pristine AlN (10-10) facet, surface Al atom (bonded to 3 N, and to Ru of the adsorbate; 0.3 Å above the adsorbate-free surface's top heavy atom) beside intact adsorbed Ru(EtCp)2, coverage 0.59 per nm² by PBEsol ΔSCF on r²SCAN+rVV10 geometries (remark: its lab check passed, but had no case like this; partly dissociated, with a bond stretched by over 18%) → Al 2p3/2 core-level shift with respect to the substrate line 0.22 eV
a-In–Ga–Zn–O with cation ratio In:Ga:Zn = 3:2:1, O atom (bonded to 3 In and 1 Ga; 3.98 Å from the defect) at interstitial H (charge -1; as a hydroxyl; nearest metals Zn at 2.2 Å, Zn at 2.4 Å, Zn at 2.5 Å, In at 3.0 Å and In at 3.1 Å) by LAK on r²SCAN geometries (remark: such values missed their lab check; a learned potential made the glass; the structure isn't a minimum in HSE06; it may ionize in a larger cell; metals trap two of the electrons, and in HSE06 such forms are almost never as stable as charge +1; the sign means little, as η is near 1) → ¹⁷O quadrupole coupling constant (C_Q) -2.47 MHz
zinc blende gallium phosphide in F-43m, complex of oxygen replacing phosphorus and interstitial hydrogen, charge +1, spin 1/2, about Cs symmetry, nucleus: Ga with 4 P at 2.35 to 2.36 Å, 3.73 Å from the atom with the most spin, mean of 2 alike by r²SCAN on HSE06 geometries (remark: this charge is never the stable one) → Voronoi spin population of the atom 0.019 electrons
dissociation of adsorbed HBr into adsorbed Br and H on the Si-terminated (112) surface of tetragonal WSi₂ precovered with 6.4 Br per nm², 1.24 nm² cell by harmonic transition-state theory on RPBE//rev-vdW-DF2 (remark: the surface itself rearranges; the layer has a lower arrangement that the search missed) → log10 of the forward rate constant in s⁻¹ at 200 °C 2.2, log10 of the forward rate constant in s⁻¹ at 300 °C 4.0, log10 of the forward rate constant in s⁻¹ at 400 °C 5.2
zinc blende SiGe in F-43m, manganese replacing silicon, an ordered alloy, charge -1, spin 2, about Cs symmetry, nucleus: Si with 4 Ge at 2.37 to 2.41 Å, 3.95 Å from the atom with the most spin, mean of 3 alike by DD-PBE0 on HSE06 geometries (remark: may be spin-contaminated) → Voronoi spin population of the atom 0.014 electrons
non-crystalline Ga₂O₃, Ga atom (bonded to 4 O and 1 H; to 5 O without the defect; 1.92 Å from the defect) at an O vacancy holding two H (charge +2; as one H on metal and a hydroxyl; the missing O was bonded to 3 Ga; nearest metals Ga at 1.7 Å, Ga at 2.1 Å, Ga at 2.9 Å, Ga at 3.3 Å and Ga at 3.4 Å) by r2SCAN (remark: such values missed their lab check; a learned potential made the glass) → gallium-71 quadrupolar coupling C_Q 28.4 MHz, asymmetry parameter η of the electric field gradient tensor 0.37
a-In–Ga–Zn–O with cation ratio In:Ga:Zn = 1:1:2, In atom (neighbours O at 2.04, 2.06, 2.06 and 2.11 Å; nearest metal Zn at 2.91 Å; 5.27 Å from the defect) at an O vacancy with one H 4.3 Å away (charge 0; as H on metal; the missing O was bonded to 2 In and 2 Zn; the metals nearest to the vacant site are Zn at 1.9 Å, In at 2.1 Å, Zn at 2.2 Å, Zn at 2.6 Å and Zn at 3.2 Å) by HSE06 on r²SCAN geometries (remark: a learned potential made the glass; it may ionize in a larger cell; this form is never the stable one in HSE06) → local s spin magnetization inside the PAW sphere 0.003 electrons, spin-up minus spin-down p occupancy of the atom's PAW sphere 0.001 electrons, d-orbital spin population in the atom's PAW sphere 0.000 electrons
a-In–Ga–Zn–O with cation ratio In:Ga:Zn = 2:1:1, O atom (bonded to 1 In, 2 Ga and 1 Zn; 3.57 Å from the defect) at interstitial H (charge +1; as a hydroxyl; nearest metals Ga at 2.4 Å, Ga at 2.6 Å, Ga at 2.8 Å, In at 3.1 Å and Zn at 3.1 Å) by HSE06 on r²SCAN geometries (remark: such values missed their lab check; a learned potential made the glass) → ¹⁷O quadrupole coupling constant (C_Q) 4.49 MHz
glassy In₂O₃, one He atom, at one cell's lowest site, centred 2.16 Å from the nearest atom of the undisturbed glass, closest contact He to O 2.27 Å by r²SCAN+rVV10 (remark: not checked against measurements; a learned potential made the glass) → solution energy E_sol (gas-phase reference, negative = bound) 0.45 eV, zero-point correction to the dissolution energy 0.06 eV
gaseous SnF2(NH2), name: amidodifluorotin by binary-encounter-Bethe (BEB) theory on G0W0 levels//ωB97X-D3(BJ) (remark: this method missed its lab check) → peak value of the total electron ionisation cross-section Q_ion 8.52 Å²
Sc substituting for Cu at the Σ5 (310)[001] symmetric tilt grain boundary in fcc Cu, one Sc atom per 0.20 nm² of boundary, pulled along its normal at 0 K with the lateral lattice held, 40-site bicrystal 3.6 Å across at its narrowest with boundaries 12 Å apart, strain counted from the clean bicrystal's length, tension positive by PBEsol (remark: not fully relaxed) → normal traction at 24% strain 12.7 GPa, normal traction at 27% strain 12.9 GPa
bare Rh(111), Cl atom (in Cl2Si; bonded to Si) of reacted SiHCl3 (split into Cl2Si (on Rh), H (on Rh) and Cl (on Rh)), coverage 1.01 per nm² by PBEsol ΔSCF on r²SCAN+rVV10 geometries (remark: not checked against measurements; other products may be lower) → Cl 2p3/2 binding energy shift relative to Cl bonded to Si in gas-phase SiHCl₃ (work function of the adsorbate-free surface added) -2.41 eV